Cu2ScLaGe2 (space group No. 164) | DFT (r2SCAN) | C11 201 GPa | C12 58.1 GPa | C13 57.9 GPa | C33 132 GPa | C44 60.9 GPa | C14 17.8 GPa
Hg2AgRb3Cl8 (space group No. 164) | r2SCAN+rVV10 | electron effective mass in the ab plane 0.39 mₑ | m_e*[001] 0.75 mₑ
InGa7O12 (space group P-1) | DFT (r2SCAN) | C44 102 GPa | C55 94.3 GPa | C66 66.2 GPa | C14 -7.7 GPa | C15 22.9 GPa | C16 -24.7 GPa
AgPt2Zr2 (space group No. 127) | DFT (r2SCAN) | bulk modulus B_0 158 GPa